Simulation summary

TASK gives N_O defect near the interface between amorphous HfO$_2$ and the amorphous InGaZn$_4$O$_7$ beneath it (0.7 Å from interface 2 in a-HfO$_2$, coordinated by 3 Hf) (remark: one site in one model; a metastable level in HSE06; includes a wider rearrangement of the stack; not converged with the cell's size; its depth differs with its charge; the same calculation in HSE06 missed its lab check) an E(+3/+2) − E$_V$, with E$_V$ of amorphous InGaZn$_4$O$_7$ of 1.79 eV. TASK predicts that N-decorated O vacancy near the interface of amorphous Al$_2$O$_3$ on amorphous InGaZn$_4$O$_7$ (d$_{int}$ = 0.2 Å (in a-Al$_2$O$_3$, from interface #1)) (remark: one site in one model; one charge is only metastable; the glass itself may hold the carrier; the passivant doesn't stay bonded at the defect; the defect moves or rebonds away from this site; includes a wider rearrangement of the stack; an unsure charge correction; the same calculation in HSE06 missed its lab check) has an E(+5/+4) − E$_V$, with E$_V$ of amorphous InGaZn$_4$O$_7$ of -0.04 eV.